Computed values

Ba2LaTaO6 in C2/m was studied in r2SCAN meta-GGA, where its elastic shear modulus equals 43 GPa and its elastic modulus equals 117 GPa.
Sn2Li17Ge in R-3m, rhombohedral was studied in r2SCAN meta-GGA, where its elastic shear modulus equals 13 GPa and its elastic modulus equals 33 GPa.
Ir3La2Si2 in Cmcm, orthorhombic was studied in DFT (PBE), where its elastic shear modulus equals 41 GPa and its elastic modulus equals 113 GPa.
Ba2GeAs2 in P21/c was studied in r2SCAN+rVV10, where its elastic shear modulus equals 24 GPa and its elastic modulus equals 61 GPa.
Within r2SCAN meta-GGA, tetragonal WSi2 in I4/mmm is found to have an elastic shear modulus of 208 GPa and an elastic modulus of 482 GPa. When WSi2 (I4/mmm) is measured, the shear modulus is 204 GPa and the Young's modulus is 468 GPa.
BaSiN2 in C2/c was studied in r2SCAN+rVV10, where its elastic shear modulus equals 33 GPa and its elastic modulus equals 88 GPa.
OsMgF6 in R-3, rhombohedral was studied in r2SCAN meta-GGA, where its elastic shear modulus equals 25 GPa and its elastic modulus equals 57 GPa.
Within r2SCAN meta-GGA, CoWGe in Pnma, orthorhombic is found to have an elastic shear modulus of 86 GPa and an elastic modulus of 229 GPa.
Within DFT (PBE), Pd2PbO4 in I4_1/a, tetragonal is found to have an elastic shear modulus of 46 GPa and an elastic modulus of 120 GPa.
AlGaLu in Pnma, orthorhombic (non-spin-polarized) was studied in r2SCAN meta-GGA, where its elastic shear modulus equals 57 GPa and its elastic modulus equals 141 GPa.
Au2MgY in Fm-3m, cubic was studied in DFT (PBE), where its elastic shear modulus equals 18 GPa and its elastic modulus equals 50 GPa.
Within r2SCAN meta-GGA, VReRuP in I-4 is found to have an elastic shear modulus of 77 GPa and an elastic modulus of 212 GPa.
Ta2CoB2 in Immm was studied in r2SCAN meta-GGA, where its elastic shear modulus equals 210.4 GPa and its elastic modulus equals 512 GPa.
Within r2SCAN meta-GGA, TaGe2 (tantalum digermanide) in I4/mmm, tetragonal is found to have an elastic shear modulus of 134 GPa and an elastic modulus of 315 GPa.
Within r2SCAN+rVV10, NbUCsO6 in P2_1/c, monoclinic is found to have an elastic shear modulus of 20 GPa and an elastic modulus of 51 GPa.
GaZr2 in I4/mcm, tetragonal was studied in DFT (PBE), where its elastic shear modulus equals 51 GPa and its elastic modulus equals 133 GPa.
cubic perovskite potassium vanadium trifluoride was studied in DFT (PBE), where its elastic shear modulus equals 32 GPa and its elastic modulus equals 82 GPa.
MgCuLaTe3 in Cmcm, orthorhombic was studied in r2SCAN+rVV10, where its elastic shear modulus equals 22 GPa and its elastic modulus equals 59 GPa.
Sc3Ni2CdAl3 in P-6 was studied in r2SCAN meta-GGA, where its elastic shear modulus equals 55 GPa and its elastic modulus equals 139 GPa.
PbIn5Ba5 in P-6m2, hexagonal was studied in r2SCAN meta-GGA, where its elastic shear modulus equals 16 GPa and its elastic modulus equals 40 GPa.
Hf2CN4 in P-3m1, trigonal was studied in r2SCAN+rVV10, where its elastic shear modulus equals 26 GPa and its elastic modulus equals 75 GPa.
cubic zirconium(III) nitride was studied in DFT (PBE), where its elastic shear modulus equals 148 GPa and its elastic modulus equals 371 GPa. Measurements on ZrN (Fm-3m) find a shear modulus of 160 GPa and a Young's modulus of 510 GPa (fcc).
hP12-tungsten diboride was studied in DFT (PBE), where its elastic shear modulus equals 222.1 GPa and its elastic modulus equals 542 GPa.
Nd2ZnGa in Fm-3m was studied in r2SCAN meta-GGA, where its elastic shear modulus equals 31.3 GPa and its elastic modulus equals 79.8 GPa.
Zr5Os4Cu in P4/nmm was studied in r2SCAN meta-GGA, where its elastic shear modulus equals 86 GPa and its elastic modulus equals 224 GPa.
Zn2CoLa in Cmcm, orthorhombic was studied in DFT (PBE), where its elastic shear modulus equals 26 GPa and its elastic modulus equals 70 GPa.
LiHo(CN2)2 in C2/m was studied in r2SCAN+rVV10, where its elastic shear modulus equals 28.1 GPa and its elastic modulus equals 74.9 GPa.
Au2Ga2Bi in P63/mmc was studied in r2SCAN meta-GGA, where its elastic shear modulus equals 16 GPa and its elastic modulus equals 46 GPa.
MoP3S2 in P2/m was studied in r2SCAN+rVV10, where its elastic shear modulus equals 27 GPa and its elastic modulus equals 67 GPa.
Mo3W3Tl2Te6 in P-6, hexagonal was studied in r2SCAN meta-GGA, where its elastic shear modulus equals 21 GPa and its elastic modulus equals 53 GPa.
W2VTa in F-43m, cubic was studied in r2SCAN meta-GGA, where its elastic shear modulus equals 70 GPa and its elastic modulus equals 191 GPa.
Ta2N in P-31m was studied in r2SCAN meta-GGA, where its elastic shear modulus equals 163 GPa and its elastic modulus equals 414 GPa. Experiment gives Ta2N (P63/mmc) a Young's modulus of 350 GPa (as-sputtered, less dense than annealed film, on sapphire, nanoindentation).